Cs3YF7 in Cm | r²SCAN | cesium 5p occupation number per atom: 5.9 | band center ε_5p − E_VBM of occupied Cs states: -4.70 eV | yttrium 4d occupation number per atom: 1.0 | band center ε_4d − E_VBM of occupied Y states: -1.45 eV | fluorine 2p occupation number per atom: 5.6 | band center ε_2p − E_VBM of occupied F states: -1.04 eV
triclinic NiCa₂Te₄O₁₀Cl₂ in No. 2 | r²SCAN+U | chlorine 3p occupation number per atom: 5.7 | band center ε_3p − E_VBM of occupied Cl states: -1.51 eV | oxygen 2p occupation number per atom: 5.1 | band center ε_2p − E_VBM of occupied O states: -2.84 eV
tetragonal CuBa₂TeO₆ in No. 139 | r²SCAN+U | barium 5p occupation number per atom: 5.9 | band center ε_5p − E_VBM of occupied Ba states: -10.42 eV | copper 3d occupation number per atom: 9.2 | band center ε_3d − E_VBM of occupied Cu states: -3.79 eV | tellurium 5s occupation number per atom: 0.7 | band center ε_5s − E_VBM of occupied Te states: -9.50 eV
monoclinic Ni₂O₅S in No. 12 | r²SCAN+U | nickel 3d occupation number per atom: 8.2 | band center ε_3d − E_VBM of occupied Ni states: -3.28 eV | sulfur 3p occupation number per atom: 1.2 | band center ε_3p − E_VBM of occupied S states: -8.01 eV | oxygen 2p occupation number per atom: 5.0 | band center ε_2p − E_VBM of occupied O states: -4.42 eV
Pd8Bi2As in P4/mmm | r²SCAN | arsenic 4s occupation number per atom: 1.6 | DOS-weighted average of E − EF over occupied As 4s states: -12.31 eV | arsenic 4p occupation number per atom: 3.4 | DOS-weighted average of E − EF over occupied As 4p states: -5.07 eV
KTl2AuO2 in Pnnm | r²SCAN+rVV10 | potassium 3p occupation number per atom: 5.9 | band center ε_3p − E_VBM of occupied K states: -12.87 eV | thallium 6s occupation number per atom: 1.6 | band center ε_6s − E_VBM of occupied Tl states: -4.36 eV | thallium 6p occupation number per atom: 1.0 | band center ε_6p − E_VBM of occupied Tl states: -2.75 eV
tetragonal rhodium niobium germanide Rh₂NbGe in No. 139 | r²SCAN | rhodium 4d occupation number per atom: 8.3 | DOS-weighted average of E − EF over occupied Rh 4d states: -3.17 eV | niobium 4d occupation number per atom: 4.1 | DOS-weighted average of E − EF over occupied Nb 4d states: -3.41 eV | germanium 4s occupation number per atom: 1.3 | DOS-weighted average of E − EF over occupied Ge 4s states: -10.03 eV
monoclinic barium silver indium selenide Ba₄AgInSe₆ in No. 14 | r²SCAN+rVV10 | indium 5p occupation number per atom: 1.8 | selenium 4p occupation number per atom: 5.2 | band center ε_4p − E_VBM of occupied Se states: -1.76 eV
PaRu3 in Pm-3m | r²SCAN | protactinium 6d occupation number per atom: 3.1 | DOS-weighted average of E − EF over occupied Pa 6d states: -3.04 eV | protactinium 5f occupation number per atom: 1.8 | DOS-weighted average of E − EF over occupied Pa 5f states: -1.60 eV | ruthenium 4d occupation number per atom: 7.1 | DOS-weighted average of E − EF over occupied Ru 4d states: -2.29 eV
K2BiNpO6 in Fm-3m | r²SCAN | neptunium 6d occupation number per atom: 1.8 | band center ε_6d − E_VBM of occupied Np states: -3.62 eV | neptunium 5f occupation number per atom: 3.5 | band center ε_5f − E_VBM of occupied Np states: -2.51 eV | oxygen 2p occupation number per atom: 4.7 | band center ε_2p − E_VBM of occupied O states: -2.48 eV
tetragonal Ir₅Y₂GeB₂ in No. 127 | r²SCAN | germanium 4p occupation number per atom: 2.9 | DOS-weighted average of E − EF over occupied Ge 4p states: -4.54 eV | boron 2p occupation number per atom: 2.5 | DOS-weighted average of E − EF over occupied B 2p states: -4.98 eV
Tl3Ce3PaS8 in R-3m | r²SCAN+rVV10 | protactinium 6d occupation number per atom: 2.4 | protactinium 5f occupation number per atom: 1.8 | band center ε_5f − E_VBM of occupied Pa states: -1.31 eV | sulfur 3p occupation number per atom: 4.6 | band center ε_3p − E_VBM of occupied S states: -3.43 eV
Ca6Au2S in P21/c | r²SCAN | gold 5d occupation number per atom: 9.9 | DOS-weighted average of E − EF over occupied Au 5d states: -4.77 eV | sulfur 3p occupation number per atom: 5.5 | DOS-weighted average of E − EF over occupied S 3p states: -4.44 eV
triclinic CsNH₂ in No. 1 | r²SCAN | cesium 5p occupation number per atom: 5.9 | band center ε_5p − E_VBM of occupied Cs states: -8.23 eV | nitrogen 2p occupation number per atom: 4.5 | band center ε_2p − E_VBM of occupied N states: -2.36 eV | hydrogen 1s occupation number per atom: 0.5 | band center ε_1s − E_VBM of occupied H states: -5.60 eV
trigonal Cd₂BaSbP in No. 156 | r²SCAN+rVV10 | barium 5p occupation number per atom: 6.0 | DOS-weighted average of E − EF over occupied Ba 5p states: -13.80 eV | cadmium 4d occupation number per atom: 10 | DOS-weighted average of E − EF over occupied Cd 4d states: -9.17 eV | antimony 5s occupation number per atom: 1.8 | DOS-weighted average of E − EF over occupied Sb 5s states: -9.27 eV
tetragonal intermetallic ScTiSn in No. 129 | r²SCAN | tin 5p occupation number per atom: 3.4 | DOS-weighted average of E − EF over occupied Sn 5p states: -2.55 eV